Formula	Case	Method	Remark	Mean effective coordination number (ECoN) of Al	Mean Al bond distance [angstrom]	Average atoms-in-molecules (AIM) charge on aluminum [e]	Mean count of cations coordinating F	Mean F bond distance [angstrom]	Average atoms-in-molecules (AIM) charge on fluorine [e]
freestanding (100)-oriented HfO₂ thin film 6 cation layers thick, cut from the ferroelectric orthorhombic Pca2_1 phase	1×2 surface cell, polar axis c, bare, 1 Al and 1 F replacing Hf and O respectively per 51 Å² cell, dopants in the outermost cation layer	r2SCAN+rVV10	not checked against measurements	3.9	1.775	2.48	1	1.920	-0.71